r2SCAN run on InGaZnO4 (amorphous, low density, 5.24 g/cm³), Ga atom (bonded to 4 O; 3.23 Å from the defect) at interstitial H (charge -1; as a hydroxyl; nearest metals Zn at 2.4 Å, In at 2.6 Å, In at 3.0 Å, Ga at 3.2 Å and Ga at 3.2 Å) (remark: not checked against measurements; a learned potential made the glass; metals trap two of the electrons, and in HSE06 such forms are almost never as stable as charge +1; includes a lasting rearrangement of the glass; without the cell's charged background, about 0.2 eV higher per unit of positive charge; with the core hole its sign may differ) finished: initial-state contribution to the Ga 1s binding energy shift from the average over Ga atoms in the defect-free film = -0.10 eV, initial-state ΔBE(Ga 1s) vs. the same atom without the defect = -0.06 eV